DFT results

- Ba31O30(OH)Br in C2: DFT (r2SCAN) bulk modulus K 66 GPa
- LaCuTeSe in P21/c: r²SCAN+rVV10 bulk modulus K 62 GPa
- CaGeB2O6 in C2/c: DFT (r2SCAN) bulk modulus K 208 GPa
- Hf2Zr6B5AsN4 in P63/mmc: DFT (r2SCAN) bulk modulus K 224 GPa
- YPt12Zn3 in Im-3m: DFT (r2SCAN) bulk modulus K 218 GPa
- rock-salt NaF in Fm-3m: DFT (r2SCAN) bulk modulus K 55 GPa; vs lab value: bulk modulus 46.5 GPa (NaCl structure, 298 K, adiabatic)
- Hf7Al3B20 in P6/mmm: DFT (PBEsol) bulk modulus K 231 GPa
- Zr4Ge3Si5 in Amm2: DFT (r2SCAN) bulk modulus K 125 GPa